{"formula": "atomic Cl on mixed-terminated (Ni/Si) NiSi(111) precovered with 7.8 Ni/nm²", "case": "lateral cell area: 1.16 nm²", "xc": "rev-vdW-DF2", "net Bader charge on the adsorbate [e]": -0.51, "work function change on adsorption [eV]": 0.29, "highest harmonic wavenumber of the adsorbate [cm-1]": 264}
{"formula": "O3_ad on the iridium (111) facet already bearing Cp ligands at a surface density of 1.9 nm⁻²", "case": "lateral cell area: 1.61 nm²", "xc": "rev-vdW-DF2", "remark": "includes a transfer of charge that depends on the cell, and is probably overstated; an adsorbed state may be short-lived; only a state on top of the layer, and a chemisorbed one may have been missed; it may split as it lands; the layer has a lower arrangement that the search missed", "net Bader charge on the adsorbate [e]": -0.54, "work function change on adsorption [eV]": 0.89, "highest harmonic wavenumber of the adsorbate [cm-1]": 1023}